DFT results

NaLiFe2Sn4O12 (C2) by r2SCAN+U → volume 13 Å^3/atom
AuInSe2 (Fdd2), light: 520, lifetime: 1, gap: HSE06, bands: semilocal by a photovoltaic cell's simulation (drift-diffusion, with HSE06's gap and AMSET on r2SCAN's bands) → power conversion efficiency under 520 nm laser illumination 46.4 %, open-circuit voltage (VOC) at a laser wavelength of 520 nm 1.45 V, Isc per watt of incident laser power at 520 nm 405 mA/W, fill factor under 520 nm laser illumination 79 %